Calculated properties

gallium(III) telluride (010) (Cc); r²SCAN+rVV10; VBM depth below vacuum 5.09 eV
sodium terbium molybdenum oxide (Na5TbMo4O16) (I4_1/a), (211)-oriented surface; r2SCAN (remark: 4f levels left out); VBM depth below vacuum 6.24 eV